First-principles data

clean TiN(100), reaction MoCl5 → MoCl4* + Cl* at a full inhibitor layer of butanal (bound by butanal → C4H7O* + ½ H2; 5.6 per nm²), less one molecule per cell,, supercell area of 1.78 nm² / optB88-vdW//r2SCAN+rVV10 (remark: not checked against measurements; from a constrained structure, not a true saddle) / transition-state energy (relative to the separated reactants): -1.14 eV / shift of the transition-state energy by the inhibitor (inhibited less uninhibited surface, each at its best site): 3.93 eV
gas-phase reaction Si(CH3)3(NHSi(CH3)3) + Si(CH3)(OSiH3)3 → Si(CH3)4 + Si(CH3)3(NHSi(OSiH3)3), second reactant: a molecular model of a methyl; surface modeled: a low-k organosilicate / transition-state theory with Eckart tunneling on r2SCAN-D4//ωB97X-D3(BJ) (remark: not checked against measurements) / log10 of the rate constant in cm³ molecule⁻¹ s⁻¹ (100 °C, high-pressure limit): -53.0 / log10 of the rate constant in cm³ molecule⁻¹ s⁻¹ (200 °C, high-pressure limit): -45.8 / log10 of the rate constant in cm³ molecule⁻¹ s⁻¹ (300 °C, high-pressure limit): -41.1 / log10 of the rate constant in cm³ molecule⁻¹ s⁻¹ (400 °C, high-pressure limit): -37.7
clean RuAl(110), F atom (in C4F3; bonded to C; F-C 1.31 Å; one of 2 alike) of reacted hexafluorobutadiene (split into 3 × F (on Al and Ru) and C4F3 (on Al and Ru)), coverage 1.00 × 10¹⁴ cm⁻² / r2SCAN+rVV10 (remark: other products may be lower) / height above the adsorbate-free surface's top heavy atom: 3.9 Å
C adatom on Ru(0001) precovered with 11.8 O atoms per nm², A = 1.02 nm² / optB88-vdW//rev-vdW-DF2 (remark: the same calculation in rev-vdW-DF2 missed its lab check on clean surfaces) / formation energy (against CH4(g) and H2(g)): 2.81 eV / change in adsorption energy from the clean surface (positive if weaker): 1.66 eV
amorphous phase of In-Ga-Zn-O with 4:1:1 cation stoichiometry, O atom (bonded to 1 In and 2 Ga; 3.27 Å from the defect) at an O vacancy (charge 0; the missing O was bonded to 1 In, 1 Ga and 2 Zn; nearest metals Ga at 1.6 Å, In at 1.7 Å, Zn at 2.4 Å, Zn at 2.5 Å and Zn at 3.5 Å) / HSE06 on r2SCAN geometries (remark: such values missed their lab check; a learned potential made the glass) / quadrupole coupling C_Q of ¹⁷O: 5.37 MHz
(0001) surface of AlN, hydrogen-terminated away from the reaction site, reaction SiH4(g) + NH2* → NH(SiH3)* + H2(g) (exchange with a surface group; the molecule's Si atom gives one of its own H atoms to the leaving group, and takes the surface's) at a surface Al atom, three out of four top-layer atoms carry H, as does an Al next to the site, 1.00 nm² simulation cell / rev-vdW-DF2//r2SCAN+rVV10 (remark: not checked against measurements; the surface rearranged as it relaxed) / reaction energy (from the separated reactants to the separated products): -0.40 eV
abstraction reaction SnCl4 + SiH3 → SnCl3 + SiH3Cl in the gas phase / transition-state theory with Eckart tunneling on CCSD(T)//ωB97X-D3(BJ) (remark: this method's rates of abstraction were about tenfold off measurements; overstated, as the saddle lies below the reactants; its basis overbinds saddles with such heavy atoms, so the barrier is probably too low) / log10 of the rate constant in cm³ molecule⁻¹ s⁻¹ (100 °C, high-pressure limit): -15.7 / log10 of the rate constant in cm³ molecule⁻¹ s⁻¹ (200 °C, high-pressure limit): -15.1 / log10 of the rate constant in cm³ molecule⁻¹ s⁻¹ (300 °C, high-pressure limit): -14.7 / log10 of the rate constant in cm³ molecule⁻¹ s⁻¹ (400 °C, high-pressure limit): -14.4
Pca2₁ HfO2 with 3.12% Ba on cation sites, compensated by vacancies on 1.56% of O sites, single-domain (001) epitaxial film at -3% in-plane biaxial strain, single Hf31BaO63 SQS, 1 ∥ long axis, 3 ∥ polarization defined relative to the fluorite phase / LDA (remark: not checked against measurements) / piezoelectric constant e31: -0.60 C/m² / piezoelectric constant e32: -1.72 C/m² / piezoelectric constant e15: 0.06 C/m² / piezoelectric constant e24: 0.80 C/m²
gaseous SiH3Cl, name: chlorosilane / r2SCAN-D4//ωB97X-D3(BJ) (remark: not checked against measurements; the ion is at best metastable) / anion vertical detachment energy: 1.93 eV
O vacancy in a stack of amorphous HfO2 and amorphous SiO2 between TiN(001) electrodes with 1.7 more O per nm², 4.5 Å from the electrode's outer plane at interface 1 (with the amorphous HfO2), in the amorphous HfO2, at a site bonded to 3 Hf, 8.6×10¹³ per cm² / r2SCAN (remark: one site in one model; only metastable here) / number of Bader electrons that the electrode gains from the defect: 0.01 / shortest distance across the vacancy, Hf-Hf: 3.38 Å
dangling bond on a Si atom bound to one other Si and two O atoms in the vicinity of the SiO2 interface on (110) Si0.75Ge0.25 pseudomorphic to Si, 1.4 Å into the amorphous SiO2 from interface 1, total charge 0, reaction: Si-H + HF → Si-F + H2 / HSE06 (remark: one path at one site in one model; the products have a lower arrangement; not checked against measurements) / reverse barrier: 2.06 eV / reaction energy (final less initial state): -0.51 eV
chlorine incorporated in place of oxygen in an amorphous In-Zn-O network (In-to-Zn ratio of 1 to 5), O site originally coordinated by four Zn atoms at 1.96, 1.99, 2.01 and 2.09 Å / r2SCAN (remark: a learned potential made the glass; not checked against measurements; one site in one model) / reaction energy of filling the O vacancy (negative if favourable) (from ½Cl2, charge 0 when empty and +1 when filled, Fermi level at the conduction band minimum): -2.35 eV / reaction energy of filling the O vacancy (negative if favourable) (from ½Cl2, charge +2 when empty and +1 when filled, Fermi level at the conduction band minimum): -1.44 eV
a-HfO2 on a-SiO2, Hf atom (bonded to 6 O at 1.95 to 2.59 Å; 4.6 Å from the defect's centre; 1.7 Å into the amorphous HfO2 from the interface) at interstitial H (charge +1; 1.7 Å into the amorphous SiO2 from the interface) in a stack / HSE06 ΔSCF (remark: atoms' shifts narrowly missed their lab check; one small model of the interface; the frozen core made Hf's shifts 21% too large in test molecules) / core-level Hf 4f binding-energy shift (relative to the mean line inside the amorphous HfO2 without the defect): 0.50 eV
Pca2₁ Hf0.5Zr0.5O2 with 3.12% Cd on cation sites, compensated by vacancies on 1.56% of O sites, zero stress, one Zr16Hf15CdO63 special quasirandom structure (SQS) / HSE06 (remark: not checked against measurements) / calculated band gap (counting any defect levels): 4.8 eV
hydroxylated α-cristobalite SiO2(101) with 4.9 single silanols per nm², reaction O-Hf(C5H5)2Cl* + H2O → O-Hf(C5H5)2(OH)* + HCl (co-reactant's ligand exchange; following O-H* + HfCp2Cl2 → O-Hf(C5H5)2Cl* + HCl; the grafted Hf is bonded to one O of the surface), surface supercell of 1.63 nm² / RPBE//r2SCAN+rVV10 (remark: not checked against measurements) / adsorption energy before reaction (negative if bound): -0.30 eV / reaction energy (from the separated reactants to the separated products): 0.52 eV / reaction energy (from the separated reactants to the adsorbed products, before desorption): 0.72 eV / desorption energy of the gaseous product: -0.19 eV
Si(001)-(2×1):H surface, band of the rock of SiH2 bonded to two Si (the lower in wavenumber of 2 such; one mode per cell) at the reacting site before the step H* + H* → H2(g) (with one atom from each of two neighbouring top atoms that aren't dimerised (SiH-H and SiH-H); each site atom also has an outer H), simulation cell of 2.4 nm² / PBEsol (remark: not checked against measurements; less sure, as it couples to atoms that were held) / infrared intensity (per cell, field normal to the surface): 0.0 km/mol
amorphous In-Ga-Zn oxide (In:Ga:Zn = 10:1:1), O atom (bonded to 2 In and 2 Ga; 3.37 Å from the defect) at interstitial H (charge -1; as H on metal; nearest metals In at 1.8 Å, In at 2.7 Å, In at 2.7 Å, In at 3.1 Å and In at 3.1 Å) / HSE06 on r2SCAN geometries (remark: such values missed their lab check; a learned potential made the glass; usually not the lowest form at this charge; the sign means little, as η is near 1) / quadrupole coupling C_Q of ¹⁷O: -1.56 MHz
interstitial H in amorphous In2O3, charge +1, as a hydroxyl whose O is bonded to In at 2.18 Å, In at 2.19 Å, In at 2.29 Å, with the next O 1.64 Å from H / r2SCAN (remark: a learned potential made the glass; this method's wavenumbers just missed their lab check) / harmonic O-H stretch wavenumber: 2956 cm-1 / O-H bond length: 1.001 Å / Bader charge of H: 0.62 e
pristine W(110) surface, reaction TiCl4 → TiCl3* + Cl* (dissociative adsorption), surface supercell of 1.13 nm² / rev-vdW-DF2//r2SCAN+rVV10 (remark: not checked against measurements) / reaction energy (from the separated reactants to the product, at the best site found): -3.35 eV
amorphous In-Ga-Zn oxide (In:Ga:Zn = 1:1:2), Zn atom (bonded to 4 O; 2.46 Å from the defect) at an O vacancy holding two H (charge +2; as one H on metal and a hydroxyl; the missing O was bonded to 2 In and 2 Zn; nearest metals In at 2.0 Å, Zn at 2.5 Å, In at 2.8 Å, Zn at 3.1 Å and Zn at 3.5 Å) / r2SCAN (remark: such values missed their lab check; a learned potential made the glass; the sign means little, as η is near 1) / quadrupole coupling C_Q of ⁶⁷Zn: 23.5 MHz / field-gradient asymmetry η: 0.96
clean copper (111) surface, reaction RuO4 → RuO4* (between the inhibitors) at a full inhibitor layer of aniline (bound by aniline → C6H6N* + ½ H2; 5.4 per nm²), less one molecule per cell,, lateral cell area 1.48 nm², under 10 Pa of gas / transition-state theory on optB88-vdW//r2SCAN+rVV10 (remark: not checked against measurements; from a constrained structure, not a true saddle; the top may be a constrained point on the way into the layer; with estimated vibrations) / log10 of the reverse rate constant in s⁻¹ (250 °C): -15.1 / log10 of the reaction probability per collision (250 °C): -8.6
aqueous conversion of [Ba(H3SiO4)(H2O)7]⁺ (dodecahedral, singlet, ligand bound by 1 OH, protonated at O ×2 and coordinated O) to [Ba(H3SiO4)(H2O)8]⁺ (capped square antiprismatic, singlet, ligand bound by 1 OH, protonated at O ×2 and coordinated O), balanced by liquid water; ligand, in any protonation state: silicate / ωB97M-V/SMD//B3LYP-D4 with no outer waters (remark: not checked against measurements) / standard Gibbs energy change at 25 °C: 5.9 kJ/mol
TiSi2 (Cmcm, orthorhombic), P substituting for Si, 4c Si position, closest atom Si at 2.38 Å / r2SCAN / relaxation volume (216-site supercell): -1.1 Å³ / distance from the defect atom to the nearest Si atom: 2.36 Å / displacement of the P defect atom from the center of its site: 0.12 Å / Bader charge of the P defect atom: -1.48 e
adsorbed C2 on Si-terminated TaSi2(10-12) / optB88-vdW//rev-vdW-DF2 (remark: the same calculation in rev-vdW-DF2 missed its lab check) / formation energy (against CH4(g) and H2(g)): 3.26 eV